First-principles data

crystal; space group; case; theory; remark; substitution energy E_sub [eV]
Mg₂PdAu₄Zn; P4/mmm; In substituting for Au, 1 in 16; PBEsol; -; 0.32
CuTi₂Sb₃; P4̄m2; Ge substituting for Sb (5-fold site), 1 in 12; r2SCAN; -; 0.55
W2Mo7Pt3; Pm; Zr substituting for W (site 2 of 2), 1 in 4; PBEsol; -; -0.45
Sc₂V₂O₇; C2/m; Ti substituting for Sc, 1 in 6; r2SCAN; -; 1.71
magnesium orthovanadate; Cmce; Co substituting for Mg (site 1 of 2), 1 in 6; HSE06; -; 2.58
TlAu3O6; C2/m; Pb substituting for Au (site 2 of 2), 1 in 9; r2SCAN; doubtful: it includes the strain energy of another functional's geometry; -0.88
Mg₂ZrRh; F4̄3m; Sn substituting for Mg (next to 4 Mg and 4 Zr), 1 in 16; MACE-MPA-0 (machine-learned potential); -; -0.38
Sn2GeSi11; Cm; In substituting for Sn (site 1 of 2), 1 in 6; MACE-MPA-0 (machine-learned potential); -; 0.38
Ca₆Mg₂O; Fm3̄m; N substituting for O, 1 in 4; r²SCAN+rVV10; -; 3.04
V₄CP₂N; P3̄m1; O substituting for N, 1 in 4; HSE06; -; -0.91
LTO lanthanum cuprate; -; K substituting for La, 1 in 8; LDA; doubtful: it includes the strain energy of another functional's geometry; 4.96
HfTiV₂Ge₂; I4mm; Nb substituting for vanadium, 1 in 10; PBEsol; -; 0.05
WCl3Br; C2/m; Te substituting for Br, 1 in 6; rVV10; -; 1.63
Mg₂GaPN₄; Pmn2₁; As substituting for N (site 3 of 3), 1 in 16; PBEsol+D3(BJ); doubtful: it includes the strain energy of another functional's geometry; 3.07
Ga₆AlP₃As₄; Cm; Cd substituting for Ga (site 3 of 6), 1 in 18; r2SCAN; -; 1.38
4Hb-TaSe2; P63/mmc; Sn substituting for Se (site 2 of 2), 1 in 24; optB88-vdW; doubtful: it includes the strain energy of another functional's geometry; 2.57